First-principles data

Calculations on ordered SnS0.5Se1.5 (space group #156) with LDA (remark: doubtful: it includes the strain energy of another functional's geometry) yield a ΔEf of -0.40 eV per atom. With PBEsol+SOC, we obtain for ZrSiGe2 (space group #160) (remark: doubtful: it includes the strain energy of another functional's geometry) a ΔEf of 0.27 eV per atom. With PET-OMat-S (machine-learned potential), we obtain for L10 NiFe (space group #123) a ΔEf of -0.06 eV per atom. With SevenNet-0 (machine-learned potential), we obtain for Sr3ZrSn2O9 (space group P-3m1) a ΔEf of -2.57 eV per atom. With PBEsol+SOC, we obtain for CuSbTe2 (space group #166) a ΔEf of -0.01 eV per atom. With MACE-MPA-0 (machine-learned potential), we obtain for PbSrHfZrO6 (space group #216) a ΔEf of -3.03 eV per atom. Calculations on CaMgZn4As4 (space group #10) with PBE yield a ΔEf of -0.47 eV per atom. Calculations on ordered HgS0.25Se0.75 (space group #6) with PBEsol yield a ΔEf of -0.18 eV per atom. Calculations on Hf2Ti2VN5 (space group #160) with PBE yield a ΔEf of -1.56 eV per atom. With PBE, we obtain for TiPtS4 (space group #10) (remark: doubtful: it includes the strain energy of another functional's geometry) a ΔEf of -0.80 eV per atom. Calculations on MAX-phase Nb2CGa with PBEsol yield a ΔEf of -0.62 eV per atom. Calculations on WRuO4 (space group #187) with PBE+D3(BJ) yield a ΔEf of -1.11 eV per atom. Calculations on Ta2Co3Ag (space group #166) with optB88-vdW (remark: doubtful: it includes the strain energy of another functional's geometry) yield a ΔEf of 0.14 eV per atom. With PW91, we obtain for NbZrN2 (space group #187) a ΔEf of -1.65 eV per atom. With r2SCAN, we obtain for TiNbAl4 (space group #38) a ΔEf of -0.45 eV per atom. Calculations on CsLiCaF4 (space group #123) with rVV10 yield a ΔEf of -3.17 eV per atom. With MACE-MPA-0 (machine-learned potential), we obtain for ordered Ge0.5Si2.5N4 (space group #6) a ΔEf of -0.98 eV per atom. With PBEsol, we obtain for La2PbZrO6 (space group #148) (remark: doubtful: it includes the strain energy of another functional's geometry) a ΔEf of -2.98 eV per atom. Calculations on TaW2ReS8 (space group #10) with rev-vdW-DF2 yield a ΔEf of -0.72 eV per atom. Calculations on ZrSiC2 (space group #186) with TPSS (remark: doubtful: it includes the strain energy of another functional's geometry) yield a ΔEf of -0.09 eV per atom. With AM05, we obtain for Ga2BN3 (space group R3) (remark: doubtful: it includes the strain energy of another functional's geometry) a ΔEf of -0.50 eV per atom. Calculations on InGaPAs (space group Pc) (P1 order with 50% unlike pairs) with MACE-MPA-0 (machine-learned potential) yield a ΔEf of -0.31 eV per atom. Calculations on Ti7C2N5 (space group C2/m) (C2/m order with 48% unlike pairs) with SevenNet-0 (machine-learned potential) yield a ΔEf of -1.57 eV per atom. Calculations on GaNbCGe (space group #160) with PET-OMAD-S (machine-learned potential) yield a ΔEf of 0.28 eV per atom.